Calculated properties

DFT (PBEsol) predicts that Sn3S2BrCl (Cm) (remark: doubtful) has an ε(0) of 68.5.

In experiments on unstrained YAlO3 (Pnma), the static permittivity is 15.7 (at 10 GHz). r2SCAN+D3(BJ) predicts that YAlO3 (Pnma) (+2.4% uniaxial strain along [100]) has an ε(0) of 16.3.

DFT (PBEsol) predicts that Fr$_2$NaInF$_6$ (Fm$\bar{3}$m, no. 225) has an ε(0) of 7.8.

r2SCAN+D3(BJ)-ATM predicts that La$_2$Si$_2$O$_7$ (C2/m, no. 12) has an ε(0) of 10.5.

DFT (PBEsol) gives CaAlAsO (P6$_3$mc, no. 186) an ε(0) of 12.7.

DFT (PBEsol) gives LaAuO$_2$ (R$\bar{3}$m, no. 166) an ε(0) of 13.3.

r2SCAN+D4 predicts that Rb$_2$CdF$_2$Cl$_2$ (I4/mmm, no. 139) (6 GPa) has an ε(0) of 5.2.

DFT (r2SCAN) predicts that BaSr$_2$Al$_2$MoO$_9$ (P$\bar{3}$m1, no. 164) has an ε(0) of 29.1.